Compound & Symmetry & Theory & V/N [Å^3/atom] \\
\hline
MgO$_6$Sn$_2$Sr & P4$_2$/nmc & r²SCAN+rVV10 & 12 \\